Simulation summary

| formula | symmetry | case | theory | surface energy γ [J/m^2] |
|---|---|---|---|---|
| rhombohedral InGa₄P₅(112̄0) slab | R3m, rhombohedral | 3.9 Å film | PBEsol | 0.64 |